Formula	Space group	System	Theory	Closest Br-Rh contact [Å]	Closest Br-Si contact [Å]	Br–vacancy distance (vacancy on the nearest ideal Si site) [Å]
RhSi (rhodium silicide)	Pnma, no. 62	V_Si–Br complex, Br adjacent to 6 Rh and 4 Si	DFT-r2SCAN	2.51	2.86	0.12